Calculated properties

| Formula | Case | Method | Remark | Result |
|---|---|---|---|---|
| RuO(CH2CHCHCH2) adsorbed on Ru(10-15) already carrying 8.9 O adatoms per square nanometre | 1.35 nm² of surface per periodic cell | RPBE//rev-vdW-DF2 | the same calculation in rev-vdW-DF2 missed its lab check on clean surfaces; the layer rearranges into a higher form than its reference, and a lower one may exist; a bond is so stretched that an adsorbate may be little more than its pieces; the search may have missed a lower arrangement of the layer | adsorption energy relative to that on the clean surface (positive = destabilized) 2.61 eV |
| alpha-cristobalite SiO2 (101) surface carrying 4.9 × 10¹⁴ single silanols/cm² | band of the torsion of OH bonded to Ge (mixed with the Ge-O stretch of OH bonded to Ge; the higher in wavenumber of 2 such; one mode per cell) at the reacting site after the step Ge-O-H* + Hf(NMe2)4 → Ge-O-Hf(NMe2)3* + HNMe2 (earlier: GeCl4 binds at O-H and loses Cl as HCl, then H2O replaces the grafted group's Cl with OH, releasing HCl (three times)), cell covering 1.6 square nanometres | r²SCAN+rVV10 | the product may have lower forms | contrib. of named motion to band 56 % |
| clean Ir(111) | N atom (in C4H12N2Ti; bonded to 2 C and Ti, and to Ir of the surface) of the adsorbed product of the step Ti(NMe2)3* → Ti(NMe2)2* + NMe2* (earlier: Ti(NMe2)4 dissociates at its bond to NMe2), areal coverage of 0.98 per square nanometer | r²SCAN+rVV10 | the product may have lower forms | N-C bond length (min) 1.46 Å; longest N–C bond length 1.47 Å; r(N-Ti) 2.04 Å; d(N–Ir_surf) 2.17 Å; perpendicular height above the outermost heavy atom of the adsorbate-free substrate 2.3 Å |
| monoclinic ZrO2 | Cl_O-F_O, charge -1, spin 1/2, on the O site with 3 Zr at a mean 2.09 Å and the O site with 3 Zr at a mean 2.09 Å, about C1 symmetry, nucleus: Zr with 7 O at 2.06 to 2.26 Å, 3.19 Å from the atom with the most spin | DD-PBE0 on HSE06 geometries | hardly checked against measurements for such a metal; this charge is never the stable one; the orbital term is left out, and may be large; the isotropic part lacks core polarization | ⁹¹Zr dipolar hyperfine term T (A∥ = a_iso + 2T) -5.88 MHz |